transition-state theory on HSE06-D3(BJ)//r²SCAN+rVV10 gives the reaction HfCl4 → HfCl3* + Cl* (opening one of the surface's Si-Si bonds) on Si(100)-(2×1), with one Cl on each dimer atom (1.18 nm² cell, gas at 10 Pa) (remark: r2SCAN+rVV10 missed its lab check on sticking probabilities; a higher saddle may lie on the way; a lower path may exist; the product can fall back, so it assumes a further step that takes 1 s; the saddle covers only part of the step; with estimated vibrations) a log10 of net reaction events per site per second at 150 °C, disregarding competing reactions of -33.2, a log10 of net reaction events per site per second at 250 °C, disregarding competing reactions of -29.2, a log10 of net reaction events per site per second at 350 °C, disregarding competing reactions of -26.5 and a log10 of net reaction events per site per second at 450 °C, disregarding competing reactions of -24.5.

B3LYP-D4/C-PCM predicts that the first transition state in the aqueous cleavage of the Si-N bond of Si(NH2)2(OH)-NHSiH3 (a cluster model of silicon nitride) by HF with H3O⁺ (3 further explicit waters, etchant at 1 mol/L, its parts already together, associative path; at this point: Si-F forms and H transfer) has a length of the Si–N bond to the leaving group of 1.700 angstrom, an abs(ν_imag) of 68 cm⁻¹, an internuclear distance of the nascent Si–F bond of 2.608 angstrom and an angle between the forming bond and the leaving-group bond of 80 deg.

r²SCAN predicts that Mn migration by the vacancy mechanism in Ti2N (space group P42/mnm) (on Ti's site, paired with a vacancy of Ti) (remark: this method missed its lab check) has an E_a for diffusion at constant c_v of 2.05 eV.

harmonic transition-state theory on r²SCAN+rVV10//rev-vdW-DF2 predicts that the reaction NiO(acac)* → Ni(acac)* + O* on Ni(111) (acac: acetylacetonate) (remark: the same calculation in rev-vdW-DF2 missed its lab check on barriers) has a log10(k_f/s⁻¹) at 200 °C of 8.7, a log10(k_f/s⁻¹) at 300 °C of 9.5, a log10(k_f/s⁻¹) at 400 °C of 10.0 and a log10 of the reverse rate constant in s⁻¹ at 300 °C, per site at unit coverages of 10.7.

GGA-PBEsol gives scandium-doped wurtzite GaN (20.8% of cation sites) (stress-free, one quasi-random Ga38Sc10N48 cell, uniform polarization reversal through the layered hexagonal structure) a half of the polarisation reversal 2P_s along the c-axis of 123.9 μC cm⁻².

rev-vdW-DF2 predicts that the sublimation 2 WOCl4(s) → W2Cl8O2(g) (chain structure, space group I4, 1 formula unit per primitive cell) (remark: this method missed its lab check on differences between like compounds; probably too high, as the crystal has no thermal expansion or disorder) has an entropy of sublimation at 298 K and 1 bar of 286 J/(mol K).

r²SCAN+rVV10 predicts that Co on S's site in free-standing monolayer 2H-WS2 has a stable defect charge q (E_F = midgap) of 0.00 e.

scalar-relativistic ωB97M-V gives an isolated pair of neutral Te and La atoms (lowest electronic state found, head-on collision, by centre-of-mass energy) (remark: not checked against measurements) a r_min(E = 1000 eV) of 0.747 angstrom and a r_min(E = 3000 eV) of 0.537 angstrom.

r²SCAN predicts that an O atom (bonded to 1 In and 3 Zn; 2.77 Å from the defect) at an O vacancy (charge 0; the missing O was bonded to 3 In and 1 Zn; nearest metals In at 2.0 Å, In at 2.0 Å, In at 2.7 Å, Zn at 2.7 Å and Zn at 2.9 Å) in a-In-Zn-O (cation ratio In:Zn = 1:3) (remark: such values missed their lab check; a learned potential made the glass; it may ionize in a larger cell) has a ¹⁷O C_Q of 2.98 MHz and a quadrupole asymmetry parameter η of 0.62.

ωB97X-D3(BJ) predicts that gaseous FNO2 (name: nitryl fluoride) has a charge on the N atom from Hirshfeld population analysis (HPA) of 0.31 e, a partial charge per O atom (Hirshfeld) of -0.11 e and a charge on the F atom from Hirshfeld population analysis (HPA) of -0.09 e.

r²SCAN predicts that substitutional F (F_Al) in the off-centre configuration in CuAl (space group C2/m) (the 2d Al site, cell with β = 125°) has a point-defect relaxation volume from a 240-site supercell calculation of 1.6 Å³, a minimum interatomic distance between the defect atom and Al of 1.87 angstrom, a displacement of the F defect atom from its site center of 1.38 angstrom and a Bader charge on the F point-defect atom of -1.00 e.

PBE0-D3(BJ)//ωB97X-D3(BJ) gives the gas-phase dissociative electron attachment e⁻ + SiH2(OSiMe3) → SiH2 + OSiMe3⁻ (remark: not checked against measurements) a 0 K thermochemical threshold energy of 1.80 eV.

transition-state theory with Eckart tunneling on PBE0-D3(BJ)//ωB97X-D3(BJ) predicts that the gas-phase silylation Rh(EtCp)(CO)2 + SiH4 → Rh(SiH3)(CO)2 + EtCpH (EtCpH: 1-ethylcyclopentadiene) (remark: not checked against measurements; part of the path wasn't followed, so the barrier may be higher) has a log₁₀ of the rate coefficient in cm³ molecule⁻¹ s⁻¹ at 100 °C in the high-pressure limit of -30.2, a log₁₀ of the rate coefficient in cm³ molecule⁻¹ s⁻¹ at 200 °C in the high-pressure limit of -26.5, a log₁₀ of the rate coefficient in cm³ molecule⁻¹ s⁻¹ at 300 °C in the high-pressure limit of -24.1 and a log₁₀ of the rate coefficient in cm³ molecule⁻¹ s⁻¹ at 400 °C in the high-pressure limit of -22.4.

optB88-vdW//r²SCAN+rVV10 predicts that the reaction RuO4 → RuO3* + O* at a full inhibitor layer of butyl(dimethylamino)dimethylsilane (bound by SiMe2(nBu)(NMe2) → SiC8H20N* + ½ H2; 1.9 per nm²) on bare Ru(0001) (1.57 nm² cell) (remark: not checked against measurements; the inhibitors move aside, over an unknown barrier) has a reaction energy from the separated reactants to the adsorbed products of -4.51 eV.

r²SCAN+rVV10//rev-vdW-DF2 predicts that the reaction MoO2(acac)2* → MoO2(CH3C(O)CC(CH3)O)(acac)* + H* on Mo(110) precovered with 11.4 Si per nm² (1.75 nm² cell, acac: acetylacetonate) (remark: the same calculation in rev-vdW-DF2 missed its lab check on clean surfaces' barriers; the barrier may be too high, as the path starts above the reactants' lowest state) has an E_a from the adsorbed reactant of 1.84 eV and an E_TS relative to the gas-phase reactant of -2.07 eV.

PBEsol at r²SCAN's lattice gives the Be_Ga-O_N associate in GaN (charge 0, C3v symmetry, local vibrational mode: the 2nd highest of 4, 2-fold degenerate, in a phonon gap) (remark: its lab check passed, but had no case like this) an ω_harm of 476 cm⁻¹.

ωB97M-V/C-PCM//B3LYP-D4 predicts that Si–N bond cleavage by aqueous OH⁻ in the silicon nitride cluster model Si(NH2)(OH)2-NHSiH3 (3 further explicit waters, etchant at 1 mol/L, associative path) (remark: this method missed its lab check) has a Gibbs free energy of the third intermediate (adduct) relative to the separated reactants at 25 °C of -4.7 kJ mol⁻¹, a relative Gibbs energy of intermediate 4 (adduct, 25 °C, separated reactants taken as zero) of 50.3 kJ mol⁻¹ and a relative free energy of the product complex (PC) at 25 °C, with the sum of the isolated reactants set to zero of -27.7 kJ mol⁻¹.

ωB97M-V//r²SCAN+rVV10 gives the reaction O-H* + Ru(tmm)(CO)3 → O-Ru(CO)3(tmm·H)* (Ru(tmm)(CO)3 = tricarbonyl(trimethylenemethane)ruthenium) at a full inhibitor layer of bis(dimethylamino)dimethylsilane (bound by SiMe2(NMe2)2 + H* → SiC4H12N* + C2H7N; 3.1 per nm²), less one molecule per cell, on amorphous Ta2O5 with 4.7 OH per 100 Å² of surface (1.27 nm² cell) (remark: not checked against measurements; from a constrained structure, not a true saddle; one patch of a glass that a learned potential made; the slab has a lower form) a transition-state energy relative to the separated reactants of 0.73 eV, a reaction barrier from the adsorbed state of 1.29 eV and a change in transition-state energy on inhibition, inhibited minus uninhibited, most favourable site on each surface of 0.48 eV.

RPBE-D3//r²SCAN+rVV10 predicts that trisilylamine adsorbed on bare amorphous InGaZnO4 (coverage 0.86 per nm², intact) (remark: not checked against measurements; one small patch, and a learned potential made the glass; at best metastable, as a reacted form is lower in r2SCAN+rVV10) has an adsorbate binding energy E_b (more negative = stronger binding) of -1.47 eV.

ωB97M-V//ωB97X-D3(BJ) gives the gas-phase dissociation SiH2(NMe3)⁺ → SiH2 + NMe3⁺ (remark: not checked against measurements) a ΔE_diss(0 K) of 2.43 eV.

rev-vdW-DF2//r²SCAN+rVV10 predicts that HfCp(NMe2)3 adsorbed on α-cristobalite SiO2(101) with 4.9 Si-CH3 per nm² (coverage 0.61 per nm², intact) (remark: not checked against measurements) has an adsorbate binding energy E_b (more negative = stronger binding) of -0.55 eV.

r²SCAN predicts that a Zn atom (neighbours O at 1.93, 1.95, 1.99 and 2.01 Å; nearest metal Zn at 2.86 Å; 4.47 Å from the defect) at an O vacancy holding two H (charge +1; as two H on metals; the missing O was bonded to 2 Ga and 1 Zn; nearest metals Zn at 1.8 Å, Ga at 1.9 Å, Ga at 2.2 Å, Ga at 3.0 Å and Ga at 3.3 Å) in amorphous Ga-Zn oxide (Ga:Zn = 2:1) (remark: a learned potential made the glass; the structure isn't a minimum in HSE06; this form is never the stable one in HSE06) has a s-channel spin population in the atom's projector augmented-wave sphere of -0.001 electrons, a spin-up minus spin-down p occupancy of the atom's PAW sphere of 0.002 electrons and a d component of the site-projected spin magnetisation (PAW sphere) of 0.012 electrons.

GGA-PBEsol gives boron-doped wurtzite GaN (4.17% of cation sites) ((0001) film at -2% biaxial strain, one quasi-random Ga46B2N48 cell) (remark: not checked against measurements) an ε_⊥^S (static, E ⊥ c) of 9.64 and a static relative permittivity ε_r along c at constant strain of 11.02.

PBE0-D3(BJ) predicts that the gas-phase reaction Nb(NtBu)(NEt2)3 → Nb(NtBu)(NEt2)2 + NEt2 (remark: not checked against measurements) has a BDE at 298 K of 336.4 kJ mol⁻¹ and a ΔS_rxn at 298 K and 1 bar of 212 J/(mol K).